monoclinic HfO2 (No. 14), Ca-Ta pair (CaHf–TaHf), charge 0, spin 1/2, about C1 symmetry, nucleus: Hf with 7 O at 2.03 to 2.23 Å, 3.2 Å from the atom with the most spin by hybrid DFT (HSE06) (remark: this charge is never the stable one) -> site spin magnetisation (Voronoi-cell integration) -0.003 electrons, N_d↑ − N_d↓ in the atom's PAW sphere -0.003 electrons